Calculated properties

MgCdSn2O4 (space group P4mm) was studied in rev-vdW-DF2, where its energy of formation equals -1.57 eV per atom.
Within DFT (PBE), TbNi2Al3 (space group P6/mmm) is found to have an energy of formation of -0.66 eV per atom.
Within DFT (PBE), Sc7BN8 (space group Cmmm) (remark: doubtful: it includes the strain energy of another functional's geometry) is found to have an energy of formation of -1.45 eV per atom.
cubic Pb2ScTaO6 (space group Fm-3m) was studied in DFT (PBE), where its energy of formation equals -2.36 eV per atom.